DFT results

Calculations on FeSeF (P3m1) with TM yield an electronic DOS in a window of about ±0.4 eV centered on the Fermi energy of 0.752 states/eV per atom, a spin polarization near E_F of -18.43 % and a maximum site-projected spin moment of 2.859 μB. Calculations on HfZrIr6 (P4/mmm) with HSE06 yield an electronic DOS in a window of about ±0.4 eV centered on the Fermi energy of 0.507 states/eV per atom. Calculations on Nb14ZnSn (P4/mmm) with HSE12s yield an electronic DOS in a window of about ±0.4 eV centered on the Fermi energy of 0.901 states/eV per atom. Calculations on Ga5AlN2As4 (Cm) with N12 yield an electronic DOS in a window of about ±0.4 eV centered on the Fermi energy of 0.031 states/eV per atom. With OFR2, we obtain for a Be_Al center in C11b Cr2Al (I4/mmm) (11.1% Be) an electronic DOS in a window of about ±0.4 eV centered on the Fermi energy of 0.745 states/eV per atom. Calculations on PtPdNi2 (Cm) with r²SCAN+rVV10 yield an electronic DOS in a window of about ±0.4 eV centered on the Fermi energy of 0.957 states/eV per atom, a spin polarization near E_F of -64.77 % and a maximum site-projected spin moment of 1.036 μB. Calculations on a neutral Y vacancy (site 1 of 2) in Y3Ag2Si4 (C2/m) (27-atom cell) with LDA yield an electronic DOS in a window of about ±0.4 eV centered on the Fermi energy of 0.400 states/eV per atom. With r²SCAN, we obtain for a B_N center (next to 2 Nb and 4 Ti) in Ti3Nb2C2N3 (I4/mmm) (1 in 15) an electronic DOS in a window of about ±0.4 eV centered on the Fermi energy of 0.369 states/eV per atom. Calculations on a C_N (q = 0) center (site 2 of 3) in Hf6CN5 (R-3) (48-atom cell) with PBEsol yield an electronic DOS in a window of about ±0.4 eV centered on the Fermi energy of 0.231 states/eV per atom. Calculations on a C_i (q = 0) center in Ag5Pb2O6 (P-31m) (26-atom cell) with PBEsol yield an electronic DOS in a window of about ±0.4 eV centered on the Fermi energy of 0.148 states/eV per atom. With BEEF-vdW, we obtain for W2TiMoS8 (P3m1) an electronic DOS in a window of about ±0.4 eV centered on the Fermi energy of 0.151 states/eV per atom. Calculations on a neutral Mg vacancy in MgSc2Sn (P4/mmm) (32-atom cell) with HSE06 yield an electronic DOS in a window of about ±0.4 eV centered on the Fermi energy of 0.768 states/eV per atom. With PBEsol, we obtain for a Si_Ge center in NpRh2Ge2 (I4/mmm) (25% Si) an electronic DOS in a window of about ±0.4 eV centered on the Fermi energy of 1.650 states/eV per atom, a spin polarization near E_F of 69.46 %, a total spin moment per cell of 8.165 μB and a maximum site-projected spin moment of 3.570 μB. Calculations on φ-AgIn2 (I4/mcm) with r²SCAN (remark: doubtful) yield an electronic DOS in a window of about ±0.4 eV centered on the Fermi energy of 0.346 states/eV per atom. Calculations on a V_Sn (q = 0) center in Sc5Ga2Sn (Fmmm) (32-atom cell) with LDA yield an electronic DOS in a window of about ±0.4 eV centered on the Fermi energy of 1.227 states/eV per atom. With HSE06, we obtain for a V_S (q = 0) center in In2CuMnS4 (I-42m) (32-atom cell) an electronic DOS in a window of about ±0.4 eV centered on the Fermi energy of 0.075 states/eV per atom, a spin polarization near E_F of 45.99 %, a total spin moment per cell of 18 μB and a maximum site-projected spin moment of 4.435 μB. Calculations on a V_B (q = 0) center (3-fold site) in TiCo2B4 (Immm) (35-atom cell) with PBEsol yield an electronic DOS in a window of about ±0.4 eV centered on the Fermi energy of 0.561 states/eV per atom. Calculations on Mg2HfPb (P4/mmm) with r²SCAN yield an electronic DOS in a window of about ±0.4 eV centered on the Fermi energy of 0.451 states/eV per atom. With AM05, we obtain for In substituting for Ru in RuB2 (Pmmn) (1 in 8) an electronic DOS in a window of about ±0.4 eV centered on the Fermi energy of 0.303 states/eV per atom. Calculations on a Mo_Ta center in MgTa2Pd9 (P4/mmm) (1 in 8) with BEEF-vdW yield an electronic DOS in a window of about ±0.4 eV centered on the Fermi energy of 0.345 states/eV per atom, a spin polarization near E_F of 23.01 % and a maximum site-projected spin moment of 1.585 μB. Calculations on a neutral O interstitial in HfCo6As4 (P-6m2) (33-atom cell) with PBEsol yield an electronic DOS in a window of about ±0.4 eV centered on the Fermi energy of 0.718 states/eV per atom. Calculations on a V_O (q = 0) center (site 4 of 6) in Sc3ZrO6 (P2_1/m) (40-atom cell) with TM yield an electronic DOS in a window of about ±0.4 eV centered on the Fermi energy of 0.117 states/eV per atom. With HISS, we obtain for Pb substituting for Si in CaAl2Si2 (P63/mmc) (1 in 12) an electronic DOS in a window of about ±0.4 eV centered on the Fermi energy of 0.087 states/eV per atom. Calculations on a Vac_W (q = 0) center in V3WAl2C2 (P3m1) (32-atom cell) with PBEsol yield an electronic DOS in a window of about ±0.4 eV centered on the Fermi energy of 0.514 states/eV per atom. Calculations on a Sc_Rh (q = 0) center (site 1 of 3) in La2ScRh4P3 (P-4m2) (30-atom cell) with r²SCAN yield an electronic DOS in a window of about ±0.4 eV centered on the Fermi energy of 0.510 states/eV per atom. Calculations on a neutral Co vacancy (next to 2 Al, 6 Co and 4 Ti) in Ti2Co3Al3 (P4mm) (32-atom cell) with PBEsol yield an electronic DOS in a window of about ±0.4 eV centered on the Fermi energy of 0.680 states/eV per atom. With r²SCAN, we obtain for an In_Ta (q = 0) center (site 2 of 2) in Ta3In2Se6 (C2) (33-atom cell) (remark: doubtful: the cells may differ in a second way, such as a distortion that only some of them made, so their differences needn't come from the stated change) an electronic DOS in a window of about ±0.4 eV centered on the Fermi energy of 0.177 states/eV per atom. With PBEsol, we obtain for MgPd4Zn3 (P4/mmm) an electronic DOS in a window of about ±0.4 eV centered on the Fermi energy of 0.240 states/eV per atom, a polycrystalline shear modulus in the Voigt-Reuss-Hill approximation of 61.20 GPa, an E_VRH of 161.5 GPa, a C11 of 219.3 GPa, a C12 of 106.3 GPa and a C13 of 129.3 GPa. Calculations on Ta6RhPt5 (Immm) with HSE06 yield an electronic DOS in a window of about ±0.4 eV centered on the Fermi energy of 0.432 states/eV per atom. With HSE06, we obtain for a V_Pt (q = 0) center in Pt6ZnSb (Fm-3m) (32-atom cell) an electronic DOS in a window of about ±0.4 eV centered on the Fermi energy of 0.399 states/eV per atom. Calculations on Sc6Rh5Ge (Immm) with LDA yield an electronic DOS in a window of about ±0.4 eV centered on the Fermi energy of 0.512 states/eV per atom. With PBEsol, we obtain for PtSbSe (P2_13) an electronic DOS in a window of about ±0.4 eV centered on the Fermi energy of 0.431 states/eV per atom.